{"compound": "sodium aurate", "space_group": "Cmcm, No. 63", "system": "(100) slab, thickness t = 9.0 Å", "method": "GGA-PBEsol", "ionization energy [eV]": 4.55}
{"compound": "V₂Pd₃", "space_group": "I4/mmm, No. 139", "system": "Co at the Pd position (next to 4 Pd and 8 V), substituted fraction x = 1/15", "method": "GGA-PBEsol", "substitution energy [eV]": 0.28}
{"compound": "Ti2CuSn", "space_group": "P4/mmm", "method": "r²SCAN", "lattice constant a [Å]": 3.981, "lattice constant c [Å]": 4.148}
{"compound": "Fe₃Al₂", "space_group": "Fdd2, No. 43", "system": "(100) slab, thickness t = 4.3 Å", "method": "GGA-PBEsol", "remark": "doubtful: the cell's symmetry or starting geometry may have kept it from a lower structure", "density of states within about 0.2 eV of the Fermi level [states/eV per atom]": 1.104, "spin polarisation near the Fermi level [%]": -45.95, "largest spin moment on one atom [μB]": 2.288}